{"formula": "K2NaInBr4", "sg": "P2/m, monoclinic", "case": "neutral potassium vacancy (VK) (site 2 of 2), supercell of 32 atoms", "xc": "LDA", "remark": "doubtful: the moment doesn't fit the electron count, so bands are partly filled on this k-mesh", "net spin magnetic moment per cell [μ_B]": 0.718, "largest atomic spin magnetic moment [μ_B]": 0.063}
{"formula": "tetragonal strontium molybdate(VI)", "case": "silver-for-strontium substitution (AgSr), sublattice concentration 1/4", "xc": "LDA", "net spin magnetic moment per cell [μ_B]": 1, "largest atomic spin magnetic moment [μ_B]": 0.370}
{"formula": "Li2HfF6", "sg": "P-31m", "case": "neutral H interstitial, 27-atom cell", "xc": "TM", "net spin magnetic moment per cell [μ_B]": 1}
{"formula": "Y3Sc2Al2N7", "sg": "C2/m", "case": "O substituting for N (next to 3 Al and 3 Y), 1 in 21", "xc": "r2SCAN", "remark": "doubtful", "net spin magnetic moment per cell [μ_B]": 0.373, "largest atomic spin magnetic moment [μ_B]": 0.034}
{"formula": "NaLaHf2O6", "sg": "Imm2, orthorhombic", "case": "antimony-for-hafnium substitution (SbHf), sublattice concentration 1/8", "xc": "r²SCAN+D3(BJ)-ATM", "remark": "doubtful: the moment doesn't fit the electron count, so bands are partly filled on this k-mesh", "net spin magnetic moment per cell [μ_B]": 0.778, "largest atomic spin magnetic moment [μ_B]": 0.165}
{"formula": "orthorhombic silicon(IV) sulfide", "case": "iodine-for-sulfur substitution (IS), sublattice concentration 1/24", "xc": "mBEEF", "net spin magnetic moment per cell [μ_B]": 1.002, "largest atomic spin magnetic moment [μ_B]": 0.144}
{"formula": "LaCr4Se8", "sg": "R-3m, rhombohedral", "case": "vanadium-for-chromium substitution (site 2 of 2), sublattice concentration 1/8", "xc": "HSE06", "net spin magnetic moment per cell [μ_B]": 21.25, "largest atomic spin magnetic moment [μ_B]": 3.099}
{"formula": "Cs2Pt3Se4", "sg": "Fmmm, orthorhombic", "case": "phosphorus-for-selenium substitution (PSe), sublattice concentration 1/16", "xc": "vdW-DF-cx", "net spin magnetic moment per cell [μ_B]": 0.999, "largest atomic spin magnetic moment [μ_B]": 0.131}
{"formula": "Tl3BS3", "sg": "P2_1/m, monoclinic", "case": "cobalt-for-boron substitution (CoB), sublattice concentration 1/4", "xc": "LDA", "net spin magnetic moment per cell [μ_B]": 4, "largest atomic spin magnetic moment [μ_B]": 2.191}
{"formula": "BaBi2Al2O7", "sg": "R32", "case": "Sn substituting for Bi, 1 in 8", "xc": "r2SCAN", "net spin magnetic moment per cell [μ_B]": 1, "largest atomic spin magnetic moment [μ_B]": 0.116}
{"formula": "Zn4P6N12Se", "sg": "I-43m, cubic", "case": "neutral nitrogen vacancy (VN), supercell of 46 atoms", "xc": "r²SCAN+D3(BJ)-ATM", "net spin magnetic moment per cell [μ_B]": 1, "largest atomic spin magnetic moment [μ_B]": 0.119}
{"formula": "Ca2Mg2CuP3", "sg": "P6_3/mmc, hexagonal", "case": "neutral phosphorus vacancy (VP) (7-fold site), supercell of 48 atoms", "xc": "r2SCAN", "net spin magnetic moment per cell [μ_B]": 1, "largest atomic spin magnetic moment [μ_B]": 0.035}
{"formula": "Rh3CoAl4", "sg": "P4/mmm, tetragonal", "case": "zinc-for-aluminum substitution (ZnAl) (8-fold site), sublattice concentration 1/16", "xc": "PBEsol", "remark": "doubtful", "net spin magnetic moment per cell [μ_B]": 0.933, "largest atomic spin magnetic moment [μ_B]": 0.287}
{"formula": "La6UO12", "sg": "R-3, rhombohedral", "case": "neutral hydrogen interstitial defect (H_{i}), supercell of 38 atoms", "xc": "r2SCAN", "net spin magnetic moment per cell [μ_B]": 1, "largest atomic spin magnetic moment [μ_B]": 0.886}
{"formula": "TaNbV2O10", "sg": "P1, triclinic", "case": "neutral vanadium vacancy (Vac_{V}) (5-fold site), supercell of 28 atoms", "xc": "PBEsol", "remark": "doubtful: it relaxed to a cell whose proportions differ from the given one's by over 8%", "net spin magnetic moment per cell [μ_B]": 1, "largest atomic spin magnetic moment [μ_B]": 0.659}
{"formula": "strontium metasilicate", "sg": "Pm-3m, cubic", "case": "niobium-for-silicon substitution (NbSi), 25% Nb-doped", "xc": "LDA", "net spin magnetic moment per cell [μ_B]": 1, "largest atomic spin magnetic moment [μ_B]": 0.404}
{"formula": "cupric molybdate-III", "case": "arsenic-for-oxygen substitution (AsO) (next to 1 Mo), sublattice concentration 1/16", "xc": "TASK", "remark": "not the ground state", "net spin magnetic moment per cell [μ_B]": 1, "largest atomic spin magnetic moment [μ_B]": 0.292}
{"formula": "wurtzite-derived beryllium silicon nitride", "case": "bismuth-for-beryllium substitution (BiBe), sublattice concentration 1/8", "xc": "MS1", "net spin magnetic moment per cell [μ_B]": 0.999, "largest atomic spin magnetic moment [μ_B]": 0.254}
{"formula": "Li2MgI4", "sg": "Cmmm, orthorhombic", "case": "neutral iodine vacancy (VI) (5-fold site), supercell of 42 atoms", "xc": "AM05", "net spin magnetic moment per cell [μ_B]": 1.001, "largest atomic spin magnetic moment [μ_B]": 0.087}
{"formula": "LaOH", "sg": "R-3m", "case": "neutral H vacancy, 24-atom cell", "xc": "MVS", "net spin magnetic moment per cell [μ_B]": 1, "largest atomic spin magnetic moment [μ_B]": 0.070}
{"formula": "NiB4O7", "sg": "Cmcm, orthorhombic", "case": "aluminum-for-boron substitution (AlB) (site 2 of 2), sublattice concentration 1/16", "xc": "PBEsol", "net spin magnetic moment per cell [μ_B]": 8, "largest atomic spin magnetic moment [μ_B]": 1.600}
{"formula": "alpha-tungstia", "sg": "P4/ncc, tetragonal", "case": "rhodium-for-tungsten substitution (RhW), sublattice concentration 1/8", "xc": "WC", "remark": "doubtful: the moment doesn't fit the electron count, so bands are partly filled on this k-mesh", "net spin magnetic moment per cell [μ_B]": 2.778, "largest atomic spin magnetic moment [μ_B]": 1.002}
{"formula": "Cd3SeTe2", "sg": "Cc", "case": "Sb substituting for Se, 1 in 6", "xc": "DSH", "remark": "doubtful", "net spin magnetic moment per cell [μ_B]": 0.500, "largest atomic spin magnetic moment [μ_B]": 0.130}
{"formula": "K3NaS2O8", "sg": "P-3m1, trigonal", "case": "neutral hydrogen interstitial defect (H_{i}), supercell of 28 atoms", "xc": "HSE06@PBE", "net spin magnetic moment per cell [μ_B]": 1, "largest atomic spin magnetic moment [μ_B]": 0.236}
{"formula": "SrScAgSSe2", "sg": "Cmcm", "case": "neutral Se-on-Ag antisite, 36-atom cell", "xc": "WC", "net spin magnetic moment per cell [μ_B]": 0.906, "largest atomic spin magnetic moment [μ_B]": 0.211}
{"formula": "Ca3MnN3", "sg": "Cmcm", "case": "neutral Mn vacancy, 56-atom cell", "xc": "r2SCAN", "remark": "doubtful: the moment doesn't fit the electron count, so bands are partly filled on this k-mesh", "net spin magnetic moment per cell [μ_B]": 2.612, "largest atomic spin magnetic moment [μ_B]": 1.482}
{"formula": "Cs4AuCuAs2", "sg": "C2/m", "case": "neutral Cu vacancy, 32-atom cell", "xc": "CAM-B3LYP", "net spin magnetic moment per cell [μ_B]": 1, "largest atomic spin magnetic moment [μ_B]": 0.207}
{"formula": "RbMgCrF6", "sg": "P312, trigonal", "case": "nickel-for-chromium substitution (NiCr), sublattice concentration 1/6", "xc": "r²SCAN+rVV10", "remark": "doubtful: the moment doesn't fit the electron count, so bands are partly filled on this k-mesh", "net spin magnetic moment per cell [μ_B]": 16.79, "largest atomic spin magnetic moment [μ_B]": 2.501}
{"formula": "CsRbCdHgSb2", "sg": "P3m1", "case": "In substituting for Hg, 1 in 4", "xc": "SCAN+rVV10", "remark": "doubtful: the moment doesn't fit the electron count, so bands are partly filled on this k-mesh", "net spin magnetic moment per cell [μ_B]": 0.556, "largest atomic spin magnetic moment [μ_B]": 0.080}
{"formula": "angelellite (Fe4As2O11)", "case": "neutral oxygen vacancy (VO) (site 2 of 6), supercell of 34 atoms", "xc": "r2SCAN", "remark": "not the ground state", "net spin magnetic moment per cell [μ_B]": 40, "largest atomic spin magnetic moment [μ_B]": 4.039}
{"formula": "InAl5P3Sb3", "sg": "P3m1, trigonal", "case": "cadmium-for-indium substitution (CdIn), sublattice concentration 1/4", "xc": "r²SCAN+rVV10", "remark": "doubtful: the moment doesn't fit the electron count, so bands are partly filled on this k-mesh", "net spin magnetic moment per cell [μ_B]": 0.555, "largest atomic spin magnetic moment [μ_B]": 0.082}
{"formula": "Al6P2As3Sb", "sg": "P3m1", "case": "neutral Al vacancy (site 5 of 6), 48-atom cell", "xc": "PBEsol", "remark": "doubtful: the moment doesn't fit the electron count, so bands are partly filled on this k-mesh", "net spin magnetic moment per cell [μ_B]": 0.778, "largest atomic spin magnetic moment [μ_B]": 0.218}